VPd2Ag [P4/mmm]; PBEsol; lowest optical phonon at the zone centre (negative if imaginary): 100.5 cm⁻¹
Sc4Pt3Ga [R-3m]; PBEsol; lowest optical phonon at the zone centre (negative if imaginary): 14.25 cm⁻¹
HgP2 [P43212]; PET-MAD-S 1.6 (machine-learned potential); lowest optical phonon at the zone centre (negative if imaginary): 28.13 cm⁻¹
Zr6MoRh [I4/mmm]; PET-OMAD-S (machine-learned potential); lowest optical phonon at the zone centre (negative if imaginary): 94.67 cm⁻¹
MgZrZn2 [P4/mmm]; MACE-MPA-0 (machine-learned potential); lowest optical phonon at the zone centre (negative if imaginary): 123.4 cm⁻¹
MoRh2Cu [I4/mmm]; PBEsol; lowest optical phonon at the zone centre (negative if imaginary): 164.0 cm⁻¹
Fe2CoPt [I-4m2]; SevenNet-l3i5 (machine-learned potential); lowest optical phonon at the zone centre (negative if imaginary): 109.6 cm⁻¹
AgInSn2 [P4/mmm]; MACE-MPA-0 (machine-learned potential); lowest optical phonon at the zone centre (negative if imaginary): 11.60 cm⁻¹
InSbSe2 [R-3m]; PET-OMAD-S (machine-learned potential); lowest optical phonon at the zone centre (negative if imaginary): 64.48 cm⁻¹
CsSnBi [P63mc]; PET-MAD-S 1.6 (machine-learned potential); lowest optical phonon at the zone centre (negative if imaginary): 27.19 cm⁻¹
ZrNiZn3 [P21/m]; PBEsol; lowest optical phonon at the zone centre (negative if imaginary): 91.13 cm⁻¹
CaZnAsH [R-3m]; PET-OMat-S (machine-learned potential); lowest optical phonon at the zone centre (negative if imaginary): 72.06 cm⁻¹